Calculated properties

MPB, on r²SCAN with the gap of HSE06 gives NaBaTiNbO₆ in R3m, no. 160 a smallest centre-to-centre separation of a waveguide pair at λ = 450 nm of 622 nm.
MPB, on r²SCAN with the gap of HSE06 predicts that ZnAlON in Pmc2₁, no. 26 has a smallest centre-to-centre separation of a waveguide pair at λ = 450 nm of 786 nm.
MPB, on r²SCAN with the gap of HSE06 predicts that MgTi₄O₉ in P1̄, no. 2 has a smallest centre-to-centre separation of a waveguide pair at λ = 450 nm of 546 nm.
MPB, on r²SCAN with the gap of HSE06 gives AlSiCN in Pmn2₁, no. 31 a smallest centre-to-centre separation of a waveguide pair at λ = 450 nm of 586 nm.